First-principles data

According to r²SCAN+D4, BPH3F5 in P21/m has a position of the strongest Raman peak above 50 cm⁻¹ of 2543 1/cm, a dS/dΩ of the strongest Raman line with ω > 50 cm⁻¹ of 84.1 10⁻⁹ per cm and steradian, a total Raman scattering efficiency above 50 cm⁻¹ (excluding LO modes) of 233.2 10⁻⁹ per cm and steradian, an integrated intensity of the dominant Raman line normalised to the sum over all lines above 50 cm⁻¹ (LO lines excluded) of 36 % and a highest zone-centre vibrational wavenumber excluding the longitudinal-optical (LO) shift of 2625 1/cm. At the r2SCAN level, β-tellurium trioxide shows a position of the strongest Raman peak above 50 cm⁻¹ of 334 1/cm, a dS/dΩ of the strongest Raman line with ω > 50 cm⁻¹ of 1212.9 10⁻⁹ per cm and steradian, a total Raman scattering efficiency above 50 cm⁻¹ (excluding LO modes) of 1259.4 10⁻⁹ per cm and steradian, an integrated intensity of the dominant Raman line normalised to the sum over all lines above 50 cm⁻¹ (LO lines excluded) of 96 % and a highest zone-centre vibrational wavenumber excluding the longitudinal-optical (LO) shift of 847 1/cm. At the r²SCAN+D4 level, (BrCl)(ICl) in Aem2 shows a position of the strongest Raman peak above 50 cm⁻¹ of 281 1/cm, a dS/dΩ of the strongest Raman line with ω > 50 cm⁻¹ of 18639.4 10⁻⁹ per cm and steradian, a total Raman scattering efficiency above 50 cm⁻¹ (excluding LO modes) of 47460.9 10⁻⁹ per cm and steradian, an integrated intensity of the dominant Raman line normalised to the sum over all lines above 50 cm⁻¹ (LO lines excluded) of 39 % and a highest zone-centre vibrational wavenumber excluding the longitudinal-optical (LO) shift of 359 1/cm. At the r²SCAN+D4 level, (C2H8N)2(Br2)Br2 in C2/m shows a position of the strongest Raman peak above 50 cm⁻¹ of 224 1/cm, a dS/dΩ of the strongest Raman line with ω > 50 cm⁻¹ of 4066.7 10⁻⁹ per cm and steradian, a total Raman scattering efficiency above 50 cm⁻¹ (excluding LO modes) of 7404.5 10⁻⁹ per cm and steradian, a strongest-peak-to-total Raman area ratio A_peak/A_total of 55 % and a highest zone-centre vibrational wavenumber excluding the longitudinal-optical (LO) shift of 3163 1/cm. According to r²SCAN+D4, PF5 (phosphorus pentafluoride) in P63/mmc has a position of the strongest Raman peak above 50 cm⁻¹ of 805 1/cm, a dS/dΩ of the strongest Raman line with ω > 50 cm⁻¹ of 29.0 10⁻⁹ per cm and steradian, a total Raman scattering efficiency above 50 cm⁻¹ (excluding LO modes) of 52.1 10⁻⁹ per cm and steradian, an integrated intensity of the dominant Raman line normalised to the sum over all lines above 50 cm⁻¹ (LO lines excluded) of 56 % and a highest zone-centre vibrational wavenumber excluding the longitudinal-optical (LO) shift of 1001 1/cm.